Computed values

Within GGA-PBE, Na2CuAs (Cmcm) is found to have a theoretical density of 3.58 g/cm³, an energy above the lowest-energy combination of other phases of -32 meV/atom and a cohesive energy of the solid of 2.54 eV/atom. Within vdW-DF3-opt2, Mg$_{4}$O$_{3}$(OH)$_{2}$ (No. 164) is found to have a theoretical density of 3.11 g/cm³ and an energy above the lowest-energy combination of other phases of 13 meV/atom. Within r²SCAN, CrWF$_{6}$ (No. 225) is found to have a theoretical density of 4.74 g/cm³, an energy above the lowest-energy combination of other phases of 183 meV/atom and a cohesive energy of the solid of 4.73 eV/atom. Ag2MnGaTe4 (Pmn21) was studied in r²SCAN, where its theoretical density equals 5.73 g/cm³, its cohesive energy of the solid equals 2.91 eV/atom and its total density of states (TDOS) at E$_{F}$ equals 0.321 per eV per atom. In the lab, VN (Fm-3m) shows a density of 6.1 g/cm³ (300 K). In the lab, VN (NaCl type, Fm-3m) shows a cohesive energy of 6.34 eV per atom. vanadium nitride (VN) (No. 166) was studied in GGA-PBE, where its theoretical density equals 6.25 g/cm³, its energy above the lowest-energy combination of other phases equals 78 meV/atom, its cohesive energy of the solid equals 6.42 eV/atom and its total density of states (TDOS) at E$_{F}$ equals 0.41 per eV per atom. Mn$_{3}$Cu$_{3}$GeAs$_{2}$ (No. 189) was studied in r²SCAN, where its theoretical density equals 7.19 g/cm³, its cohesive energy of the solid equals 3.64 eV/atom and its total density of states (TDOS) at E$_{F}$ equals 0.233 per eV per atom. Experiment gives FeO (wüstite, Fm-3m) a density of 5.745 g/cm³ (actual composition about Fe0.95O). iron(II) oxide (FeO) (No. 71) was studied in r²SCAN+U+rVV10, where its theoretical density equals 5.90 g/cm³ and its energy above the lowest-energy combination of other phases equals 18 meV/atom. In the lab, AlPO4 (phase not stated) shows a density of 2.59 g/cm³ (288 to 298 K). Within r²SCAN, AlPO4 (P-42m) is found to have a theoretical density of 2.85 g/cm³, an energy above the lowest-energy combination of other phases of 204 meV/atom and a cohesive energy of the solid of 5.71 eV/atom. Experiment gives MgSb2O4 (P42/mbc) a density of 5.09 g/cm³. Within r²SCAN+rVV10, schafarzikite-type MgSb$_{2}$O$_{4}$ is found to have a theoretical density of 5.22 g/cm³ and a cohesive energy of the solid of 4.64 eV/atom. Fe$_{5}$F$_{12}$ (No. 12) was studied in GGA-PBE, where its theoretical density equals 3.68 g/cm³, its energy above the lowest-energy combination of other phases equals 51 meV/atom and its cohesive energy of the solid equals 4.29 eV/atom. Ba$_{3}$Mg$_{4}$Cd$_{2}$Sb$_{6}$ (No. 164) was studied in GGA-PBE, where its theoretical density equals 4.91 g/cm³, its energy above the lowest-energy combination of other phases equals 0 meV/atom and its cohesive energy of the solid equals 2.67 eV/atom. Within r²SCAN+U, Sr2Fe4Cr2O11 (P1) is found to have a theoretical density of 4.45 g/cm³ and an energy above the lowest-energy combination of other phases of 19 meV/atom. Within r²SCAN+U, Li$_{3}$Cr$_{2}$O$_{5}$ (No. 1) is found to have a theoretical density of 4.01 g/cm³ and an energy above the lowest-energy combination of other phases of 22 meV/atom. La2YbScO6 (P21/c) was studied in r²SCAN, where its theoretical density equals 7.00 g/cm³, its energy above the lowest-energy combination of other phases equals 8 meV/atom and its cohesive energy of the solid equals 6.79 eV/atom. Within r²SCAN, Lu$_{2}$CdTiO$_{6}$ (No. 146) is found to have a theoretical density of 8.02 g/cm³ and a cohesive energy of the solid of 6.26 eV/atom. Within r²SCAN+rVV10, Cs₂ThBr₆ (Fm3̄m) is found to have a theoretical density of 4.73 g/cm³, an energy above the lowest-energy combination of other phases of -70 meV/atom and a cohesive energy of the solid of 3.96 eV/atom. NaLiBeO$_{2}$ (No. 57) was studied in r²SCAN+rVV10, where its theoretical density equals 2.24 g/cm³, its energy above the lowest-energy combination of other phases equals 64 meV/atom and its cohesive energy of the solid equals 4.66 eV/atom. Experimentally, Co2As (phase not stated) has a density of 8.28 g/cm³. dicobalt arsenide (Co$_{2}$As) (No. 189) was studied in GGA-PBE, where its theoretical density equals 8.80 g/cm³, its energy above the lowest-energy combination of other phases equals 85 meV/atom, its cohesive energy of the solid equals 4.44 eV/atom and its total density of states (TDOS) at E$_{F}$ equals 1.33 per eV per atom. Na$_{2}$PdC$_{2}$ (No. 164) was studied in r²SCAN, where its theoretical density equals 3.27 g/cm³ and its cohesive energy of the solid equals 4.33 eV/atom. SrIr$_{2}$P$_{2}$ (No. 154) was studied in r²SCAN, where its theoretical density equals 9.54 g/cm³, its energy above the lowest-energy combination of other phases equals -100 meV/atom and its cohesive energy of the solid equals 5.60 eV/atom. In the lab, VO2 (P21/c) shows a density of 4.65 g/cm³ (specific gravity) and a cohesive energy of 5.96 eV per atom (heats of formation). Within r²SCAN, vanadium dioxide (VO$_{2}$) (No. 12) is found to have a theoretical density of 3.84 g/cm³, an energy above the lowest-energy combination of other phases of 93 meV/atom and a cohesive energy of the solid of 6.00 eV/atom. Experimentally, MnMoO4 (C2/m) has a density of 4.05 g/cm³. Within r²SCAN, wolframite-type manganese molybdate is found to have a theoretical density of 5.32 g/cm³, an energy above the lowest-energy combination of other phases of -58 meV/atom and a cohesive energy of the solid of 5.53 eV/atom. Gd$_{4}$Ag$_{15}$In$_{5}$ (No. 160) was studied in r²SCAN, where its theoretical density equals 9.52 g/cm³, its energy above the lowest-energy combination of other phases equals 42 meV/atom, its cohesive energy of the solid equals 3.18 eV/atom and its total density of states (TDOS) at E$_{F}$ equals 0.24 per eV per atom. Within r²SCAN+rVV10, ScZr2Cl7 (P312) is found to have a theoretical density of 3.22 g/cm³, an energy above the lowest-energy combination of other phases of 22 meV/atom and a cohesive energy of the solid of 4.74 eV/atom.